Simulation summary

At the r2SCAN+rVV10 level, the reaction O-[C2H6ClSi]* + Hf(NMe2)4 → O-Hf(NMe2)3* + [C2H6ClSi]NMe2 (Hf(NMe2)4 = tetrakis(dimethylamido)hafnium) at a full inhibitor layer of dichlorodimethylsilane (bound by SiMe2Cl2 + H* → SiC2H6Cl* + HCl; 3.3 per nm²), less one molecule per cell, on a-HfO2 (6.7 OH/nm²) (surface cell area 1.19 nm²) (remark: an unconfirmed saddle; one patch of a glass that a learned potential made) shows a net Bader charge of the reacting O atom at the TS of -1.32 e, a net Bader charge of the reacting Si atom at the TS of 2.98 e, a net Bader charge of the reacting Hf atom at the TS of 2.53 e and a net Bader charge of the reacting N atom at the TS of -1.49 e.